{"compound": "SnSb₂Te₄", "system": "neutral vacant tin site in a sheet, 28 atoms/cell", "method": "optB88-vdW", "work function Φ [eV]": 5.17}